First-principles data

Cd3Zn2S3Te2 in I-4m2, (100) surface, 8.4 Å film by DFT (LDA) (remark: doubtful: it includes the strain energy of another functional's geometry) -> surface energy per unit area 0.4 J m⁻²
NiAl2, (100) film, about 13 Å thick ({111} on the underlying cubic axes), with Ga for the outermost Al by DFT (PBEsol) -> average nearest-neighbor distance 2.483 angstrom, thickness t measured between outermost atomic centres 11.23 angstrom, separation between a replacement atom and the closest atom in the rest of the thin film 2.660 angstrom
ScRhCu2 in P4/mmm, no. 123 by HSE12s -> density of states N(E) averaged over approximately E_F ± 0.4 eV 0.175 states/eV per atom
SrY2Te4 in Cmcm, no. 63 by DFT (PBEsol) -> average volume per atom 33 Å3/atom
La4Pt in I4/m, neutral La interstitial, 25-atom cell by HSEsol -> density of states N(E) averaged over approximately E_F ± 0.4 eV 0.924 states/eV per atom
wolframite-type FeVO4 in P2/c, (001) surface, 4.8 Å film by hybrid DFT (HSE06) (remark: not the ground state; doubtful: the result may have an error that comes from the set-up or the analysis) -> maximum local spin moment 3.924 μ_B
Fe2PdNi6, (001) film, around 7 Å in thickness, indices relative to the ordered structure's axes, outermost Ni exchanged for Mn by hybrid DFT (HSE06) (remark: doubtful: the cells may be in different spin or electronic states, so their differences needn't come from the stated change) -> WF 3.7 eV
Sr3Ag2 in R-3, no. 148, neutral Sr vacancy (V(Sr)) (14-fold site), 30-site supercell by DFT (r2SCAN) -> density of states N(E) averaged over approximately E_F ± 0.4 eV 0.681 states/eV per atom
ScFeAl2(110) surface in P4/mmm, no. 123, film 4.1 angstroms in thickness by hybrid DFT (HSE06) (remark: doubtful) -> spin polarisation near the Fermi level 11.42 %
alpha-P3N5 in C2/c, no. 15, C substitutional on N (C(N)) (site 2 of 3), sublattice concentration 1/20 by DFT (PBEsol) -> total spin magnetic moment of the cell 1 μ_B, maximum local spin moment 0.356 μ_B
Ba6PdN in R-3, no. 148, As substitutional on N (As(N)), sublattice concentration 1/4 by HSEsol -> density of states N(E) averaged over approximately E_F ± 0.4 eV 0.812 states/eV per atom
IrTe5, (010) film, about 8 Å thick, with S for the outermost Te by DFT (PBEsol) -> average nearest-neighbor distance 2.530 angstrom, thickness t measured between outermost atomic centres 5.799 angstrom, separation between a replacement atom and the closest atom in the rest of the thin film 2.222 angstrom
marcasite-type OsTe2(100) surface, film 15.8 angstroms in thickness by MS-PBEl (remark: doubtful: it includes the strain energy of another functional's geometry) -> surface energy per unit area 1.7 J m⁻²
AgC2O2 in P2_1/c, no. 14, P substitutional on C (P(C)) (site 2 of 2), P doping level: 6.25% by sX-LDA -> calculated HOMO-LUMO energy gap ΔE_HL 1.303 eV, total spin magnetic moment of the cell 1 μ_B, maximum local spin moment 0.219 μ_B
TiIrAu(100) surface in C2/m, no. 12, film 13.1 angstroms in thickness by GAM (remark: doubtful: it includes the strain energy of another functional's geometry) -> surface energy per unit area 1.7 J m⁻²
Ag2TeS in Cmc21, (110) surface, 4.1 Å film by hybrid DFT (HSE06) -> electron affinity 3.4 eV